Formula & Space group & Case & Theory & Remark & Result \\
\hline
ReWS₄ & P6̄m2 & - & PBE+D3(BJ) & - & ΔH$_f$ -0.65 eV per atom \\
Ca2AsBr & P-6m2 & - & optB88-vdW & - & conduction-band effective mass 0.25 mₑ \\
InAl & Cmmm & - & DFT (PBEsol) & - & ΔH$_f$ 0.19 eV per atom \\
BiO$_6$ScSn$_2$ & Imm2, #44 & - & DFT (PBE) & doubtful: the gap is so narrow that the bands may be inverted & conduction-band effective mass 0.62 mₑ \\
CHfN$_3$Zr$_3$ & Amm2, #38 & uniaxially strained by -3.6% along [001] & DFT (PBEsol) & - & near-Fermi-level density of states (DOS, window half-width ≈ 0.2 eV) 0.259 states/eV per atom; strain energy per atom 30.95 meV/atom; σ$_{uniaxial}$ (tensile > 0) -24.42 GPa \\
K$_3$Nb$_2$O$_9$Ta & Amm2, #38 & (100) biaxial strain, ε = +3% & PBE0@PBE & - & computed bandgap energy 5.00 eV \\
FeO$_6$Pb$_2$Ta & C2/m, #12 & - & DFT (PBE) & doubtful: it includes the strain energy of another functional's geometry & ΔH$_f$ -1.76 eV per atom \\
C$_5$Ge$_2$Si$_5$ & Cm, #8 & P = 4 GPa & MS2 & doubtful: the cells may differ in a second way, such as a distortion that only some of them made, so their differences needn't come from the stated change & near-Fermi-level density of states (DOS, window half-width ≈ 0.4 eV) 0.242 states/eV per atom \\
rock-salt CdTe & Fm-3m & -4.5% biaxial strain in the (001) plane, other dimensions held & r2SCAN meta-GGA & - & average nearest-neighbour interatomic distance 2.905 Å; shortest bond length from Te to its first coordination sphere 2.905 Å; distance from Te to its farthest first-shell neighbor 3.042 Å \\
GaH$_{12}$Sc$_3$ & R$\bar{3}$m, #166 & - & r2SCAN meta-GGA & - & calculated density 1.399 g/cm3; average nearest-neighbour interatomic distance 1.852 Å; a-axis length 7.312 Å; lattice parameter c 16.66 Å; average nearest-neighbor distance at the 6-coordinate Sc site 1.952 Å \\
AgCl$_4$In & C2/m, #12 & (100) biaxial strain, ε = +1.5% & PBE+D3(BJ) & - & strain energy per atom 1.769 meV/atom; average in-plane stress (tensile positive) 0.839 GPa \\
Na3Ag2F5 & Immm & -2% uniaxial strain along [001] & DFT (PBE) & - & a-axis length 3.412 Å; unit-cell parameter b 4.880 Å; lattice parameter c 17.11 Å; calculated density 4.428 g/cm3; average nearest-neighbour interatomic distance 2.372 Å; shortest bond length from Na to its first coordination sphere 2.303 Å \\